ωB97M(2)//PBE0-D3(BJ) gives the gas-phase reaction W(OEt)6 → WH(OEt)5 + MeCHO (remark: not checked against measurements) an enthalpy of activation, ΔH‡, at T = 298 K for one step of 221.7 kJ mol⁻¹.